At the RPBE//rev-vdW-DF2 level, ZrHCl$_{3}$* + H* ⟶ ZrCl$_{3}$* + H$_{2}$* on the Al-terminated (110) slab of ZrAl$_{3}$ in the D0₂₃ structure (remark: this method puts whole depositions too far uphill) shows a reaction energy (each species adsorbed separately) of 0.86 eV.